Simulation summary

- CuY6Se3S2 in C2/m: PBEsol bulk modulus 85 GPa
- PdCo2Sc3 in P4/mmm, Zn atom occupying a Co lattice site, 1 of 8 replaced: PBEsol average DOS within approximately ±0.4 eV of the Fermi level 0.596 states/eV per atom, spin polarization P close to the Fermi level 4.52 %, max. atomic spin moment m_s 0.552 μB
- Ga7InBa2 in P-4m2, neutral Ga vacancy defect (site 2 of 5), simulation box of 30 atoms: r2SCAN+SOC average DOS within approximately ±0.4 eV of the Fermi level 0.273 states/eV per atom
- Ti2CaO4 in Cmcm, Cr atom occupying a Ca lattice site, 1 of 6 replaced: HSE06 spin polarization P close to the Fermi level 37.53 %, net μ_spin per cell 2 μB, max. atomic spin moment m_s 3.104 μB